DFT results

Q: What does DFT-r2SCAN give for Sr2RhInN in P4/mmm?
A: The real part of the dielectric function at 633 nm is -9.6 and the imaginary dielectric function ε_2(633 nm) is 9.1.

Q: What does DFT-r2SCAN give for Sc2Pd9Bi in P4/mmm?
A: The N_3d(E_F) of Sc in states/(eV·Sc atom) is 0.19, the N_4d(E_F) of Pd in states/(eV·Pd atom) is 0.10, the N_6s(E_F) of Bi in states/(eV·Bi atom) is 0.013 and the N_6p(E_F) of Bi in states/(eV·Bi atom) is 0.22.